Relaxed structures from a DFT study of Sn substituting for Cu at the (112)[1-10] symmetric tilt grain boundary in θ-CuAl2

They can include metastable forms and reference structures, such as a clean host or a free molecule. Learned potentials proposed many of the starting structures, and made any amorphous part.

A periodic cell (Al92Cu45Sn), relaxed in r2SCAN with the first 26 atoms held:
138
Lattice="8.4873 4.8752 0 0 9.7504 0 0 0 24.1337" pbc="T T T"
Cu 2.206 10.492 0.028
Al 5.259 6.214 0.235
Cu 5.397 8.657 0.212
Al 5.373 11.349 0.301
Al 1.018 3.475 0.866
Al 1.043 8.431 1.056
Cu 7.33 7.245 1.544
Cu 3.241 7.186 1.645
Cu 7.439 12.091 1.563
Cu 3.236 2.311 1.651
Al 3.938 4.649 1.85
Al 6.684 4.675 1.794
Al 3.839 9.618 1.832
Al 6.823 9.653 1.849
Cu 1.075 7.252 22.241
Cu 5.279 7.357 22.188
Al 4.603 9.841 22.171
Cu 5.276 12.266 22.185
Cu 1.073 2.346 22.286
Al 7.438 8.477 22.813
Al 7.352 13.242 23.09
Al 3.236 3.047 23.456
Al 3.141 7.976 23.458
Al 8.261 5.855 23.911
Al 8.46 10.733 23.936
Cu 2.489 5.522 24.067
Al 1.08 1.105 2.398
Al 1.127 5.875 2.382
Al 5.319 7.289 3.075
Al 5.341 12.122 3.068
Cu 7.444 6.036 3.732
Al 2.409 3.532 3.805
Cu 3.223 6.003 3.804
Al 2.428 8.4 3.811
Al 8.246 8.42 3.768
Cu 3.205 10.89 3.823
Cu 7.488 10.926 3.783
Al 8.251 13.322 3.759
Al 5.341 4.73 4.446
Al 5.339 9.608 4.431
Al 1.079 1.209 5.203
Al 1.108 6.081 5.197
Cu 7.458 4.831 5.823
Al 6.689 7.262 5.837
Cu 7.455 9.696 5.836
Al 6.679 12.152 5.83
Al 3.984 2.37 5.865
Cu 3.221 4.798 5.881
Al 3.985 7.246 5.881
Cu 3.207 9.675 5.882
Al 1.081 3.549 6.478
Al 1.089 8.432 6.489
Al 5.309 9.752 7.219
Al 5.343 4.919 7.27
Al 8.345 11.016 7.814
Al 8.232 6.105 7.915
Cu 7.452 8.472 7.915
Al 2.406 10.939 7.943
Cu 7.457 13.373 7.913
Cu 3.197 3.588 7.955
Al 2.493 6.06 7.96
Cu 3.214 8.474 7.98
Al 5.315 12.144 8.524
Al 5.342 7.218 8.648
Al 1.062 3.625 9.236
Al 1.073 8.69 9.256
Al 6.607 9.998 9.546
Al 6.713 4.915 9.848
Al 3.822 4.749 10.033
Al 3.769 9.727 10.044
Cu 3.179 2.358 10.106
Cu 3.229 7.255 10.131
Cu 7.408 7.362 10.211
Cu 7.427 12.259 10.189
Al 1.038 6.114 10.49
Al 1.109 1.322 10.937
Al 5.265 11.768 11.314
Al 5.294 6.391 11.458
Al 0.359 3.923 11.816
Al 0.302 8.704 11.823
Sn 6.051 9.055 11.956
Cu 6.397 4.114 12.175
Cu 2.969 5.875 12.201
Al 3.103 3.234 12.404
Al 3.12 8.344 12.358
Al 7.56 11.245 12.966
Al 7.506 6.192 13.124
Cu 1.053 2.57 13.705
Cu 1.181 7.389 13.7
Cu 5.252 12.283 13.718
Cu 5.256 7.419 13.776
Al 4.623 5.003 13.897
Al 1.689 9.963 13.861
Al 1.741 4.999 14.039
Al 4.334 10.013 14.072
Al 7.408 13.549 14.524
Al 7.44 8.727 14.567
Al 3.149 2.525 15.197
Al 3.177 7.352 15.241
Al 0.223 1.315 15.896
Cu 1.029 3.694 15.936
Cu 5.278 3.733 15.909
Al 0.241 6.218 15.91
Al 6.048 6.213 15.923
Cu 1.036 8.605 15.856
Cu 5.281 8.639 15.906
Al 6.081 11.086 15.883
Al 3.16 5.021 16.578
Al 3.135 9.908 16.592
Al 7.382 8.536 17.349
Al 7.393 13.406 17.32
Cu 1.02 9.791 17.947
Al 1.813 2.472 17.989
Cu 1.032 4.92 17.973
Cu 5.267 4.935 17.989
Al 1.794 7.361 17.968
Al 4.503 7.385 17.984
Cu 5.271 9.827 17.997
Al 4.511 12.253 17.986
Al 7.389 6.187 18.614
Al 7.395 11.068 18.617
Al 3.15 4.851 19.4
Al 3.144 9.731 19.386
Cu 1.01 1.234 20.035
Al 0.206 3.612 20.016
Cu 1.012 6.118 20.034
Al 0.223 8.5 20.02
Al 6.048 3.686 20.07
Cu 5.264 6.152 20.064
Al 6.037 8.566 20.08
Cu 5.27 11.015 20.082
Al 3.134 2.5 20.703
Al 3.137 7.392 20.695
Al 7.382 5.94 21.387
Al 7.397 10.925 21.412
Al 1.726 4.746 21.922
Al 1.757 9.655 21.935
Al 4.54 4.927 22.083

A periodic cell (Al92Cu45Sn), relaxed in r2SCAN with the first 26 atoms held:
138
Lattice="8.4873 4.8752 0 0 9.7504 0 0 0 24.1337" pbc="T T T"
Cu 2.206 10.492 0.028
Al 5.259 6.214 0.235
Cu 5.397 8.657 0.212
Al 5.373 11.349 0.301
Al 1.018 3.475 0.866
Al 1.043 8.431 1.056
Cu 7.33 7.245 1.544
Cu 3.241 7.186 1.645
Cu 7.439 12.091 1.563
Cu 3.236 2.311 1.651
Al 3.938 4.649 1.85
Al 6.684 4.675 1.794
Al 3.839 9.618 1.832
Al 6.823 9.653 1.849
Cu 1.075 7.252 22.241
Cu 5.279 7.357 22.188
Al 4.603 9.841 22.171
Cu 5.276 12.266 22.185
Cu 1.073 2.346 22.286
Al 7.438 8.477 22.813
Al 7.352 13.242 23.09
Al 3.236 3.047 23.456
Al 3.141 7.976 23.458
Al 8.261 5.855 23.911
Al 8.46 10.733 23.936
Cu 2.489 5.522 24.067
Al 1.082 1.107 2.395
Al 1.126 5.874 2.386
Al 5.317 7.29 3.073
Al 5.343 12.109 3.068
Cu 7.445 6.033 3.724
Al 8.256 13.304 3.747
Al 2.408 3.526 3.801
Cu 3.221 6.003 3.806
Al 2.432 8.404 3.816
Al 8.245 8.416 3.776
Cu 3.21 10.884 3.825
Cu 7.487 10.908 3.79
Al 5.335 4.72 4.409
Al 5.346 9.601 4.46
Al 1.087 1.198 5.186
Al 1.1 6.071 5.204
Cu 7.454 4.795 5.786
Al 6.687 7.255 5.848
Al 6.681 12.123 5.834
Al 3.995 2.364 5.865
Cu 3.21 4.789 5.875
Al 3.989 7.25 5.865
Cu 3.227 9.682 5.894
Cu 7.459 9.671 5.862
Al 1.081 3.53 6.501
Al 1.096 8.417 6.499
Al 5.349 4.851 7.185
Al 5.349 9.743 7.304
Al 8.277 6.039 7.775
Al 8.273 10.979 7.849
Al 2.449 6.082 7.927
Cu 7.476 13.356 7.907
Cu 3.237 3.591 7.954
Cu 3.185 8.495 7.983
Cu 7.461 8.451 7.993
Al 2.452 10.953 7.963
Al 5.234 7.162 8.509
Al 5.335 12.1 8.582
Al 1.174 3.746 9.255
Al 1.067 8.864 9.307
Al 6.394 4.807 9.728
Al 6.703 9.993 9.808
Al 3.93 9.705 10.044
Cu 3.228 2.364 10.116
Al 3.711 4.81 10.06
Cu 3.219 7.306 10.127
Cu 7.395 12.353 10.227
Al 1.002 6.227 10.38
Sn 7.503 7.247 10.384
Al 1.465 1.306 11.374
Al 5.266 11.621 11.41
Al 5.167 6.473 11.559
Al 0.271 8.751 11.879
Al 0.396 4.212 11.972
Cu 6.188 9.149 12.058
Cu 6.349 4.168 12.154
Cu 2.771 5.883 12.161
Al 3.169 3.326 12.405
Al 3.228 8.36 12.363
Al 7.48 11.249 12.959
Al 7.457 6.188 13.32
Cu 1.1 2.566 13.68
Cu 1.184 7.386 13.697
Cu 5.253 12.359 13.74
Cu 5.324 7.52 13.766
Al 4.634 5.094 13.915
Al 4.606 9.995 13.906
Al 1.859 9.951 13.959
Al 1.874 5.027 14.168
Al 7.423 8.807 14.467
Al 7.432 13.507 14.531
Al 3.178 2.521 15.197
Al 3.217 7.386 15.229
Al 0.254 1.313 15.897
Cu 1.006 3.69 15.925
Cu 5.289 3.767 15.918
Al 0.227 6.223 15.909
Al 6.067 6.256 15.933
Cu 1.06 8.601 15.869
Cu 5.296 8.673 15.921
Al 6.065 11.126 15.917
Al 3.176 5.035 16.604
Al 3.164 9.916 16.573
Al 7.389 8.555 17.321
Al 7.404 13.42 17.323
Al 1.814 2.48 17.982
Cu 1.038 4.928 17.967
Cu 5.279 4.955 17.993
Al 1.802 7.363 17.971
Al 4.509 7.408 17.99
Cu 1.032 9.796 17.95
Cu 5.278 9.845 18.006
Al 4.505 12.274 17.989
Al 7.399 6.207 18.611
Al 7.402 11.076 18.623
Al 3.153 4.856 19.408
Al 3.147 9.739 19.385
Cu 1.012 1.241 20.032
Al 0.211 3.618 20.009
Cu 1.015 6.121 20.036
Al 0.224 8.504 20.019
Al 6.051 3.692 20.072
Cu 5.27 6.162 20.063
Al 6.042 8.576 20.085
Cu 5.271 11.025 20.084
Al 3.133 2.506 20.704
Al 3.139 7.398 20.696
Al 7.387 5.934 21.388
Al 7.399 10.924 21.415
Al 1.726 4.747 21.924
Al 1.76 9.657 21.933
Al 4.538 4.929 22.082

A periodic cell (Al92Cu45Sn), relaxed in r2SCAN with the first 26 atoms held:
138
Lattice="8.4873 4.8752 0 0 9.7504 0 0 0 24.1337" pbc="T T T"
Cu 2.206 10.492 0.028
Al 5.259 6.214 0.235
Cu 5.397 8.657 0.212
Al 5.373 11.349 0.301
Al 1.018 3.475 0.866
Al 1.043 8.431 1.056
Cu 7.33 7.245 1.544
Cu 3.241 7.186 1.645
Cu 7.439 12.091 1.563
Cu 3.236 2.311 1.651
Al 3.938 4.649 1.85
Al 6.684 4.675 1.794
Al 3.839 9.618 1.832
Al 6.823 9.653 1.849
Cu 1.075 7.252 22.241
Cu 5.279 7.357 22.188
Al 4.603 9.841 22.171
Cu 5.276 12.266 22.185
Cu 1.073 2.346 22.286
Al 7.438 8.477 22.813
Al 7.352 13.242 23.09
Al 3.236 3.047 23.456
Al 3.141 7.976 23.458
Al 8.261 5.855 23.911
Al 8.46 10.733 23.936
Cu 2.489 5.522 24.067
Al 1.079 1.104 2.394
Al 1.12 5.875 2.384
Al 5.314 7.288 3.076
Al 5.338 12.115 3.065
Cu 7.442 6.036 3.723
Al 2.402 3.527 3.802
Cu 3.209 5.998 3.803
Al 2.421 8.402 3.802
Al 8.239 8.419 3.775
Cu 3.203 10.891 3.819
Cu 7.477 10.918 3.79
Al 8.245 13.315 3.75
Al 5.327 4.727 4.413
Al 5.331 9.606 4.449
Al 1.075 1.207 5.192
Al 1.089 6.067 5.203
Cu 7.441 4.822 5.803
Al 6.674 7.26 5.824
Al 6.662 12.142 5.83
Al 3.973 2.367 5.878
Cu 3.184 4.785 5.881
Al 3.971 7.237 5.862
Cu 3.212 9.678 5.872
Cu 7.442 9.691 5.852
Al 1.067 8.413 6.441
Al 1.069 3.548 6.503
Al 5.292 4.877 7.174
Al 5.325 9.779 7.284
Al 8.276 6.106 7.846
Al 2.395 6.053 7.942
Cu 3.176 8.447 7.934
Cu 7.442 8.469 7.922
Al 2.444 10.937 7.941
Al 8.215 10.979 7.892
Cu 7.43 13.356 7.897
Cu 3.193 3.59 7.982
Al 5.281 7.251 8.543
Al 5.324 12.098 8.649
Al 1.043 8.75 9.153
Al 1.062 3.51 9.288
Al 6.46 5.054 9.543
Al 6.72 9.802 9.843
Al 3.9 9.659 9.934
Cu 3.209 2.314 10.128
Al 3.707 4.814 10.074
Cu 3.094 7.311 10.138
Cu 7.392 7.298 10.14
Cu 7.411 12.24 10.184
Al 1.002 5.977 10.473
Al 1.115 1.34 11.118
Al 5.304 6.738 11.363
Al 5.179 11.364 11.453
Al 0.694 8.503 11.681
Al 0.062 3.824 11.843
Sn 6.413 4.159 12.054
Cu 6.088 9.069 12.098
Cu 3.003 5.959 12.23
Al 3.089 3.275 12.364
Al 3.375 8.423 12.367
Al 7.593 11.119 12.876
Al 7.454 6.288 13.41
Cu 1.089 2.516 13.652
Cu 1.203 7.395 13.731
Cu 5.248 12.355 13.739
Cu 5.262 7.423 13.77
Al 1.582 4.972 13.899
Al 1.838 9.938 13.875
Al 4.585 10.008 13.995
Al 4.385 5.082 14.086
Al 7.37 8.833 14.503
Al 7.481 13.407 14.633
Al 3.149 2.519 15.174
Al 3.208 7.37 15.274
Al 0.283 1.304 15.901
Cu 1.008 3.702 15.884
Cu 5.302 3.742 15.925
Al 0.273 6.204 15.911
Al 6.083 6.223 15.935
Cu 1.102 8.602 15.875
Cu 5.293 8.647 15.932
Al 6.103 11.114 15.959
Al 3.144 5.007 16.589
Al 3.176 9.931 16.58
Al 7.396 8.54 17.326
Al 7.413 13.412 17.372
Al 1.815 2.481 17.967
Cu 1.039 4.917 17.959
Cu 5.274 4.945 17.995
Al 1.814 7.357 17.985
Al 4.519 7.394 18.002
Cu 1.042 9.79 17.954
Cu 5.284 9.831 18.018
Al 4.505 12.261 17.994
Al 7.402 6.201 18.615
Al 7.408 11.061 18.63
Al 3.157 4.851 19.403
Al 3.154 9.734 19.392
Cu 1.02 1.242 20.031
Al 0.218 3.615 20.008
Cu 1.022 6.112 20.035
Al 0.229 8.499 20.027
Al 6.053 3.687 20.076
Cu 5.276 6.154 20.069
Al 6.049 8.571 20.091
Cu 5.275 11.022 20.09
Al 3.137 2.504 20.705
Al 3.142 7.392 20.698
Al 7.393 5.936 21.388
Al 7.402 10.925 21.415
Al 1.731 4.745 21.924
Al 1.763 9.657 21.932
Al 4.545 4.928 22.087

A periodic cell (Al92Cu45Sn), relaxed in r2SCAN with the first 26 atoms held:
138
Lattice="8.4873 4.8752 0 0 9.7504 0 0 0 24.1337" pbc="T T T"
Cu 2.206 10.492 0.028
Al 5.259 6.214 0.235
Cu 5.397 8.657 0.212
Al 5.373 11.349 0.301
Al 1.018 3.475 0.866
Al 1.043 8.431 1.056
Cu 7.33 7.245 1.544
Cu 3.241 7.186 1.645
Cu 7.439 12.091 1.563
Cu 3.236 2.311 1.651
Al 3.938 4.649 1.85
Al 6.684 4.675 1.794
Al 3.839 9.618 1.832
Al 6.823 9.653 1.849
Cu 1.075 7.252 22.241
Cu 5.279 7.357 22.188
Al 4.603 9.841 22.171
Cu 5.276 12.266 22.185
Cu 1.073 2.346 22.286
Al 7.438 8.477 22.813
Al 7.352 13.242 23.09
Al 3.236 3.047 23.456
Al 3.141 7.976 23.458
Al 8.261 5.855 23.911
Al 8.46 10.733 23.936
Cu 2.489 5.522 24.067
Al 1.086 1.107 2.397
Al 1.13 5.872 2.382
Al 5.321 7.296 3.075
Al 5.347 12.126 3.069
Cu 7.452 6.046 3.726
Al 2.415 3.534 3.81
Cu 3.226 6.006 3.804
Al 2.437 8.406 3.813
Al 8.252 8.428 3.773
Cu 3.218 10.896 3.82
Cu 7.492 10.928 3.787
Al 8.257 13.327 3.752
Al 5.345 4.739 4.433
Al 5.353 9.613 4.448
Al 1.095 1.224 5.197
Al 1.112 6.088 5.202
Cu 7.468 4.849 5.807
Al 6.713 7.279 5.848
Cu 7.469 9.707 5.848
Al 6.686 12.166 5.823
Al 3.998 2.376 5.875
Cu 3.219 4.803 5.882
Al 4.009 7.249 5.865
Cu 3.237 9.692 5.875
Al 1.093 3.556 6.508
Al 1.105 8.445 6.471
Al 5.341 4.913 7.24
Al 5.365 9.77 7.282
Al 8.272 11.029 7.848
Al 2.456 6.068 7.94
Al 8.264 6.131 7.901
Cu 3.237 8.475 7.935
Cu 7.479 8.502 7.941
Al 2.45 10.947 7.942
Cu 7.477 13.408 7.877
Cu 3.221 3.604 7.962
Al 5.364 7.237 8.603
Al 5.356 12.123 8.572
Al 1.116 8.749 9.232
Al 1.088 3.609 9.293
Al 6.615 4.985 9.746
Al 6.837 9.899 9.838
Al 4.029 9.716 9.913
Al 3.856 4.779 10.035
Cu 3.247 2.336 10.079
Cu 3.21 7.293 10.074
Cu 7.402 12.336 10.111
Cu 7.413 7.37 10.237
Al 1.027 6.132 10.404
Al 1.192 1.5 11.085
Al 5.29 6.626 11.384
Al 5.313 11.585 11.37
Al 0.101 8.993 11.641
Al 0.078 4.043 11.898
Cu 6.198 4.185 12.043
Cu 5.987 9.077 11.95
Cu 2.988 5.881 12.144
Al 3.404 8.464 12.228
Al 3.145 3.248 12.332
Al 7.446 6.286 12.979
Al 7.127 10.932 13.334
Sn 1.065 7.253 13.407
Cu 1.055 2.575 13.629
Cu 5.242 7.472 13.738
Cu 5.201 12.368 13.721
Al 1.865 10.042 13.807
Al 4.646 5.078 13.87
Al 4.554 9.972 13.977
Al 1.946 4.831 14.123
Al 7.264 13.713 14.496
Al 7.394 8.572 14.554
Al 3.15 2.475 15.197
Al 3.256 7.33 15.363
Cu 1.018 8.56 15.744
Al 0.237 1.259 15.82
Cu 0.986 3.644 15.936
Cu 5.226 3.755 15.923
Al 6.053 6.227 15.926
Cu 5.286 8.637 15.935
Al 6.034 11.128 15.946
Al 0.193 6.111 15.981
Al 3.122 9.88 16.548
Al 3.124 4.976 16.625
Al 7.384 13.386 17.284
Al 7.366 8.513 17.367
Al 1.771 7.342 17.934
Cu 1.002 9.758 17.906
Al 1.784 2.427 17.974
Cu 1.019 4.875 17.999
Cu 5.251 4.934 17.999
Al 4.482 7.39 18.013
Cu 5.254 9.829 18.004
Al 4.467 12.26 18.006
Al 7.386 6.16 18.606
Al 7.387 11.066 18.632
Al 3.14 4.842 19.429
Al 3.122 9.723 19.366
Cu 1 1.212 20.026
Al 0.201 3.59 20.031
Cu 1.01 6.115 20.035
Al 0.219 8.492 20.002
Al 6.045 3.68 20.069
Cu 5.26 6.152 20.064
Al 6.032 8.567 20.086
Cu 5.264 11.014 20.082
Al 3.124 2.484 20.706
Al 3.134 7.392 20.698
Al 7.381 5.934 21.386
Al 7.397 10.925 21.414
Al 1.724 4.745 21.926
Al 1.757 9.652 21.929
Al 4.54 4.928 22.087

A periodic cell (Al92Cu45Sn), relaxed in r2SCAN with the first 26 atoms held:
138
Lattice="8.4873 4.8752 0 0 9.7504 0 0 0 24.1337" pbc="T T T"
Cu 2.206 10.492 0.028
Al 5.259 6.214 0.235
Cu 5.397 8.657 0.212
Al 5.373 11.349 0.301
Al 1.018 3.475 0.866
Al 1.043 8.431 1.056
Cu 7.33 7.245 1.544
Cu 3.241 7.186 1.645
Cu 7.439 12.091 1.563
Cu 3.236 2.311 1.651
Al 3.938 4.649 1.85
Al 6.684 4.675 1.794
Al 3.839 9.618 1.832
Al 6.823 9.653 1.849
Cu 1.075 7.252 22.241
Cu 5.279 7.357 22.188
Al 4.603 9.841 22.171
Cu 5.276 12.266 22.185
Cu 1.073 2.346 22.286
Al 7.438 8.477 22.813
Al 7.352 13.242 23.09
Al 3.236 3.047 23.456
Al 3.141 7.976 23.458
Al 8.261 5.855 23.911
Al 8.46 10.733 23.936
Cu 2.489 5.522 24.067
Al 1.082 1.1 2.397
Al 1.128 5.879 2.379
Al 5.321 7.289 3.077
Al 5.344 12.118 3.065
Cu 7.447 6.033 3.734
Al 2.414 3.522 3.805
Cu 3.221 5.997 3.795
Al 2.433 8.399 3.809
Al 8.25 8.419 3.77
Cu 3.215 10.886 3.826
Cu 7.492 10.926 3.783
Al 8.257 13.321 3.75
Al 5.343 4.724 4.432
Al 5.349 9.607 4.445
Al 1.091 1.2 5.189
Al 1.112 6.078 5.201
Cu 7.459 4.811 5.815
Al 6.674 7.279 5.819
Cu 7.463 9.699 5.837
Al 6.695 12.139 5.847
Al 4.009 2.36 5.868
Cu 3.229 4.787 5.867
Al 3.992 7.227 5.864
Cu 3.234 9.659 5.88
Al 1.09 3.544 6.492
Al 1.1 8.423 6.483
Al 5.362 4.864 7.253
Al 5.358 9.77 7.283
Al 8.229 6.114 7.794
Cu 3.203 3.564 7.937
Al 2.448 6.058 7.921
Cu 7.475 8.501 7.922
Al 2.456 10.896 7.901
Al 8.277 10.996 7.872
Cu 7.482 13.356 7.927
Cu 3.244 8.452 7.966
Al 5.371 7.206 8.578
Al 5.387 12.102 8.632
Al 1.112 8.408 9.247
Al 1.087 3.923 9.281
Al 4.044 4.849 9.809
Al 6.797 4.969 9.852
Al 6.833 9.882 9.851
Cu 3.228 2.293 10.034
Al 4.086 9.569 9.997
Cu 3.232 7.189 10.098
Al 0.933 1.249 10.191
Cu 7.365 7.426 10.2
Cu 7.459 12.276 10.266
Al 1.147 6.249 11.063
Al 5.28 6.62 11.398
Al 5.361 11.498 11.41
Al 0.334 8.92 11.828
Al 0.183 3.855 11.865
Cu 6.211 9.03 12.036
Cu 6.34 4.168 12.129
Al 2.732 10.755 12.059
Sn 3.261 3.725 12.252
Al 3.155 8.054 12.381
Al 7.505 6.323 12.973
Al 7.507 11.136 13.034
Cu 1.163 2.493 13.7
Cu 1.085 7.473 13.683
Cu 5.279 7.489 13.724
Cu 5.308 12.335 13.756
Al 4.647 9.934 13.867
Al 1.737 5.153 13.955
Al 4.725 5.156 13.976
Al 1.835 9.856 14.185
Al 7.413 8.728 14.476
Al 7.418 13.641 14.5
Al 3.178 7.383 15.183
Al 3.196 2.461 15.298
Cu 1.051 3.742 15.85
Al 0.233 1.357 15.927
Cu 5.285 3.773 15.915
Al 0.193 6.202 15.913
Cu 0.984 8.55 15.944
Cu 5.283 8.644 15.912
Al 6.037 11.108 15.914
Al 6.099 6.272 15.964
Al 3.157 5.038 16.552
Al 3.158 9.859 16.622
Al 7.401 8.555 17.302
Al 7.37 13.413 17.345
Cu 1.032 4.918 17.949
Al 1.8 2.487 17.974
Cu 5.265 4.958 17.996
Al 1.798 7.35 17.986
Al 4.495 7.394 17.989
Cu 1.021 9.8 17.973
Cu 5.27 9.826 18.003
Al 4.506 12.276 17.994
Al 7.396 6.21 18.617
Al 7.391 11.065 18.621
Al 3.147 4.863 19.39
Al 3.14 9.726 19.408
Cu 1.014 1.247 20.042
Al 0.206 3.619 20.006
Cu 1.005 6.112 20.029
Al 0.22 8.499 20.03
Al 6.049 3.691 20.073
Cu 5.272 6.16 20.068
Al 6.037 8.573 20.083
Cu 5.261 11.022 20.079
Al 3.134 2.511 20.704
Al 3.134 7.388 20.7
Al 7.385 5.934 21.392
Al 7.394 10.925 21.411
Al 1.724 4.747 21.921
Al 1.758 9.656 21.937
Al 4.538 4.928 22.082

A periodic cell (Al92Cu45Sn), relaxed in r2SCAN with the first 26 atoms held:
138
Lattice="8.4873 4.8752 0 0 9.7504 0 0 0 24.1337" pbc="T T T"
Cu 2.206 10.492 0.028
Al 5.259 6.214 0.235
Cu 5.397 8.657 0.212
Al 5.373 11.349 0.301
Al 1.018 3.475 0.866
Al 1.043 8.431 1.056
Cu 7.33 7.245 1.544
Cu 3.241 7.186 1.645
Cu 7.439 12.091 1.563
Cu 3.236 2.311 1.651
Al 3.938 4.649 1.85
Al 6.684 4.675 1.794
Al 3.839 9.618 1.832
Al 6.823 9.653 1.849
Cu 1.075 7.252 22.241
Cu 5.279 7.357 22.188
Al 4.603 9.841 22.171
Cu 5.276 12.266 22.185
Cu 1.073 2.346 22.286
Al 7.438 8.477 22.813
Al 7.352 13.242 23.09
Al 3.236 3.047 23.456
Al 3.141 7.976 23.458
Al 8.261 5.855 23.911
Al 8.46 10.733 23.936
Cu 2.489 5.522 24.067
Al 1.081 1.105 2.4
Al 1.123 5.88 2.384
Al 5.318 7.277 3.076
Al 5.338 12.125 3.066
Cu 7.444 6.022 3.73
Al 2.411 3.538 3.812
Cu 3.217 5.999 3.807
Al 2.422 8.4 3.807
Al 8.249 8.405 3.763
Cu 3.207 10.894 3.825
Cu 7.477 10.924 3.783
Al 8.247 13.317 3.765
Al 5.329 9.598 4.423
Al 5.339 4.729 4.453
Al 1.075 1.204 5.2
Al 1.099 6.081 5.192
Cu 7.458 4.814 5.841
Al 6.682 7.241 5.828
Cu 7.445 9.662 5.809
Al 3.978 2.392 5.856
Cu 3.212 4.816 5.902
Al 3.976 7.245 5.878
Cu 3.202 9.681 5.877
Al 6.676 12.139 5.851
Al 1.095 3.554 6.508
Al 1.071 8.407 6.517
Al 5.332 9.713 7.216
Al 5.341 4.896 7.272
Al 8.268 10.903 7.789
Al 8.274 6.114 7.878
Cu 3.179 8.47 7.949
Cu 7.481 8.471 7.911
Al 2.426 11.007 7.917
Cu 3.182 3.659 8.006
Al 2.415 6.087 8.009
Cu 7.46 13.353 7.969
Al 5.203 12.05 8.461
Al 5.306 7.244 8.577
Al 1.143 8.927 9.31
Al 1.076 3.853 9.351
Al 6.62 5.113 9.762
Al 6.451 9.629 9.758
Al 3.781 9.754 9.95
Cu 3.233 2.433 10.128
Al 3.886 4.866 10.121
Cu 3.192 7.313 10.138
Cu 7.492 7.389 10.166
Sn 7.393 12.162 10.296
Al 1.197 1.509 11.103
Al 1.248 6.171 11.149
Al 5.387 6.812 11.36
Al 5.087 11.361 11.567
Al 0.06 3.941 11.89
Al 0.308 8.959 11.948
Cu 6.256 4.256 12.081
Cu 6.151 9.128 12.17
Al 3.279 8.531 12.301
Al 3.182 3.379 12.387
Cu 3.281 6.09 12.436
Al 7.472 6.273 13.106
Al 7.457 11.082 13.299
Cu 1.113 2.576 13.646
Cu 1.175 7.422 13.611
Cu 5.244 7.434 13.74
Cu 5.292 12.363 13.76
Al 1.721 5.017 13.945
Al 1.889 10.007 13.945
Al 4.702 5.014 14.008
Al 4.598 9.993 14.016
Al 7.389 8.653 14.54
Al 7.418 13.6 14.491
Al 3.18 2.526 15.191
Al 3.179 7.344 15.18
Cu 1.059 8.608 15.827
Al 0.264 1.326 15.86
Cu 1.038 3.719 15.889
Al 0.279 6.22 15.891
Cu 5.275 8.617 15.931
Cu 5.303 3.741 15.962
Al 6.092 6.239 15.958
Al 6.105 11.112 15.958
Al 3.164 5.033 16.574
Al 3.163 9.904 16.568
Al 7.399 8.543 17.328
Al 7.425 13.416 17.313
Cu 1.037 9.797 17.933
Al 1.805 2.478 17.957
Cu 1.036 4.924 17.953
Cu 5.28 4.944 18.012
Al 1.802 7.367 17.957
Al 4.5 7.385 18.002
Cu 5.278 9.825 18.006
Al 4.499 12.262 18.005
Al 7.404 6.197 18.613
Al 7.404 11.073 18.62
Al 3.152 4.857 19.396
Al 3.147 9.731 19.384
Cu 1.019 1.24 20.026
Al 0.216 3.617 20.004
Cu 1.018 6.118 20.026
Al 0.232 8.503 20.01
Al 6.058 3.685 20.078
Cu 5.276 6.156 20.072
Al 6.046 8.569 20.085
Cu 5.274 11.018 20.083
Al 3.136 2.505 20.7
Al 3.139 7.394 20.698
Al 7.394 5.936 21.389
Al 7.404 10.923 21.411
Al 1.729 4.748 21.919
Al 1.762 9.657 21.93
Al 4.541 4.928 22.085
